Calculated properties

| crystal | symmetry | method | remark | magnetization M [μB per atom] |
|---|---|---|---|---|
| Be₄C₃Ta | #156 | r²SCAN | the magnetic order is undecided | 0.0 |